Computed values

crystal	space group	system	method	remark	result
RhI3 adsorbed on Al/Rh-terminated RhAl(110)	-	-	detailed balance with unit sticking on r2SCAN+rVV10//rev-vdW-DF2	the same calculation in rev-vdW-DF2 missed its lab check on binding energies; some starts fell apart, so it may be short-lived	lg(k_des/s⁻¹) at T = 200 °C -52.7; lg(k_des/s⁻¹) at T = 300 °C -40.4; lg(k_des/s⁻¹) at T = 400 °C -31.8
cubic carbon	Fd-3m	nickel at an interstitial site	r2SCAN with HSE06 band edges	a lower state may be missing; less sure for a partly filled d or f shell; the host's gap may be too narrow	trap level E_t − E_v (+1/0) 0.76 eV; trap depth E_c − E_t (+1/0) 4.54 eV